Simulation summary

Compound  Case  Method  Remark  Decadic logarithm of the ZPVE-corrected rate constant of the reverse reaction in s⁻¹ at 125 °C  Decadic logarithm of the ZPVE-corrected rate constant of the reverse reaction in s⁻¹ at 400 °C
a Si dangling bond (backed by two Si and one Ge) near the interface of HfO2/SiO2 on Si0.5Ge0.5(001) strained to Si  0.5 Å into the Si0.5Ge0.5 from interface 1, the upper (001) face of Si0.5Ge0.5 against SiO2, total charge 0, reaction: Si-H → bare Si + H in a nearby bond  HISS + transition-state theory with a kT/h prefactor  one path at one site in one model; the products have a lower arrangement; the same calculation in HSE06 missed its lab check  3.9  7.8
near-interface Si dangling bond (two O and one Ge back-bonds) at SiO2/Ge(001)  1.1 Å into the amorphous SiO2 from interface 2, total charge 0, reaction: Si• + H2 → Si-H + H  RPBE + transition-state theory with a kT/h prefactor  one path at one site in one model; the bonds that change differ from those named; the released atom ends up bonded, not free; an end point may not be fully relaxed; the same calculation in HSE06 missed its lab check  -2.2  4.2
undercoordinated C atom with three Si neighbours near the interface of 4H-SiC/SiO2 on the polar faces of the 4H-SiC  0.8 Å into the 4H-SiC from interface 2, the C face, (000-1), of 4H-SiC against SiO2, total charge +1, reaction: C-H → bare C + H on a nearby anion  HSE06 + transition-state theory with a kT/h prefactor  one path at one site in one model; the products have a lower arrangement; this method missed its lab check  7.6  10.0